Computed values

| Compound | Symmetry | Method | Result |
|---|---|---|---|
| K2Cu2PuTe4 | C2/m | r2SCAN+rVV10 | density of electronic states at ε_F 0.49 per eV per atom |
| Pt2Cu2Zn7 | Imm2 | r2SCAN meta-GGA | average Bader charge of Pt -1.09 e; average Bader charge of Cu -0.09 e; average Bader charge of Zn 0.34 e |
| IrTeSe4 | C2/m | r2SCAN+rVV10 | volume-normalised absorption cross-section of a small spherical particle in water over 400–700 nm 12 μm²/μm³; volume-normalised absorption cross-section of a small spherical particle in water over 700–1350 nm 4.0 μm²/μm³ |
| vacancy-ordered double perovskite K2PdCl6 | Fm-3m | HSE06 hybrid DFT | computed band-gap energy 2.25 eV |
| CeGaTe2 | P21/m | r2SCAN+rVV10 | computed band-gap energy 0.73 eV |
| Ce3Ir2Cu2Si4 | Immm | r2SCAN meta-GGA | density of states at the Fermi level with spin-orbit coupling 0.75 per eV per atom |
| La6MnGe2S14 | P3 | HSE06 hybrid DFT | computed direct gap E_g^dir 2.61 eV |
| RbRhF4 | C2/c | r2SCAN shifted to the HSE06 gap | refractive index at 589 nm normal to the bc plane 1.70; refractive index at 589 nm for light polarized along c 1.84; b-axis refractive index at 589 nm 1.85 |
| K4InPu3O12 | I4/mmm | r2SCAN shifted to the HSE06 gap | computed energy difference ΔE (absorption onset minus band gap) 0.06 eV; absorption threshold for vertical transitions at α = 10 μm⁻¹ 2.46 eV; linear absorption coefficient (direct transitions, 589 nm) 6.3 per μm; photovoltaic efficiency limit of a 0.5 μm film from direct optical transitions 21.0 % |
| Mg2RhIn3 | Pmma | r2SCAN meta-GGA | imaginary part of the interband dielectric function at 0.5 eV 50; imaginary part of the interband dielectric function at 0.75 eV 36; imaginary part of the interband dielectric function at 1 eV 31; imaginary part of the interband dielectric function at 1.25 eV 33; imaginary part of the interband dielectric function at 1.5 eV 32; imaginary part of the interband dielectric function at 2 eV 32 |
| MgGaF5 | C2221 | r2SCAN meta-GGA | average Bader volume per Mg atom 4.6 Å3; average Bader volume per Ga atom 6.5 Å3; average Bader volume per F atom 13.1 Å3 |
| h-indium manganite | P63cm | r2SCAN+U | electron effective mass 0.84 m0 |
| NaPuWO4(SeO4) | I-4 | r2SCAN shifted to the HSE06 gap | ordinary-ray index of refraction at a wavelength of 589 nm 1.92; refractive index at 589 nm for light polarized along c 1.93 |
| CaSc2VO6 | P1 | r2SCAN+U | C24 -12.4 GPa; C25 13.1 GPa; C26 -5.2 GPa; C34 -4.1 GPa; C35 -1.6 GPa; C36 -1.6 GPa |
| HfCo4Au | F-43m | r2SCAN meta-GGA | plasma frequency ω_p 3.88 eV; rms band velocity at the Fermi level 2.72 ×10⁵ m/s; ρ_0λ product 10.7 ×10⁻¹⁶ Ω m²; spin polarization P of the electric current 42 % |
| MgZn12 | I4/mmm | r2SCAN meta-GGA | bulk modulus K 84 GPa |